Computed values

formula, symmetry, system, functional, ε(0), expt.
magnesium cadmium zinc sulfide (Mg₄CdZnS₆), "P2/m, No. 10", -, r2SCAN+D4, 24.7, -
Sr2CaO2I2, C2/m, -, PBEsol, 9.5, -
yttrium bismuth oxide (Y₃BiO₆), "R-3, No. 148", -, PBEsol, 19.3, -
AgF2H, R-3m, -, PBEsol, 7.2, -
indium aluminum oxide (InAlO₃), "R3c, No. 161", "(10-10) in-plane biaxial strain of -3%, no out-of-plane cell relaxation", r²SCAN, 12.5, -
orthorhombic BeSiN2, Pna21, -1.6% uniaxial strain along [010], PBEsol, 8.6, -
intermetallic LiNbFeSn, "F-43m, No. 216", -, PBEsol, 53.6, -
calcium cadmium sulfide (CaCd₂S₃), "C2/m, No. 12", -, PBEsol, 22.8, -
Ruddlesden-Popper Sr2TiO4, I4/mmm, +1% biaxial strain in the (001) plane, PBEsol, 111.6, unstrained Sr2TiO4 (I4/mmm): static permittivity = 50
ordered Mg₀.₅Zn₀.₅O, "R3m, No. 160", -, PBEsol, 7.8, -
ordered Cs₀.₇₅Rb₀.₂₅Cl, "Im-3m, No. 229", -, PBEsol, 9.3, -
Ge3Si3N8, R3, +1.5% biaxial strain in the (0001) plane, PBEsol, 10.6, -